DFT results

| crystal | system | method | remark | result |
|---|---|---|---|---|
| monoclinic HfO2(010) between Pt(111) electrodes | Pt atom (bonded to 9 Pt at 2.71 to 3.12 Å and 1 Hf at 2.80 Å; 0.3 Å outside the electrode's outer plane) in a stack | LAK ΔSCF on r2SCAN geometries | atoms' shifts narrowly missed their lab check; one small model of the interface | ΔE_B(Pt 4f) relative to the mean line inside the electrode 0.11 eV |
| amorphous SiO2 film between (111)-oriented platinum electrodes | Pt atom (bonded to 9 Pt at 2.69 to 2.83 Å; in the electrode's outer plane) in a stack | PBEsol ΔSCF on r2SCAN geometries | atoms' shifts narrowly missed their lab check; one small model of the interface; the stack has a lower, rebuilt form | ΔE_B(Pt 4f) relative to the mean line inside the electrode -0.42 eV; initial-state contribution to the Pt 4f core-level shift relative to the mean line inside the electrode -0.43 eV; final-state contribution to the Pt 4f core-level shift relative to the mean line inside the electrode 0.01 eV |